First-principles data

TiPtS4 [No. 164], same cell size and shape as TiPtSe4 by rVV10 -> theoretical bandgap energy 0.2 eV
Ag3Al5 [No. 25] by HSE06 -> theoretical bandgap energy 0.0 eV